DFT results

1. N on O's site with added H near the interface of amorphous HfO2 on amorphous In3GaZn2O8, 2.6 Å into the amorphous In3GaZn2O8 from interface 1: HISS (remark: one site in one model; shallow levels aren't counted; the passivant doesn't stay bonded at the defect; a nearby site is lower; a lower state of another sort isn't counted; includes a wider rearrangement of the stack; a more oxidized form may be more stable) q(EF = E_VBM), a-In3GaZn2O8 6 e, charge state of lowest formation energy at the conduction band minimum of amorphous In3GaZn2O8 0.00 e
2. interstitial O atom in the vicinity of the a-Al2O3/a-In3GaZn2O8 interface, 2.9 Å into the amorphous Al2O3 from interface 2, bonded to 2 Al + 1 In at charge +2, bonded to 2 Al + 1 Zn at charge -2: TASK (remark: one site in one model; shallow levels aren't counted; includes a wider rearrangement of the stack; the defect moves or rebonds away from this site; its depth differs with its charge) q(EF = E_VBM), a-In3GaZn2O8 0.00 e, charge state of lowest formation energy at the conduction band minimum of amorphous In3GaZn2O8 -2 e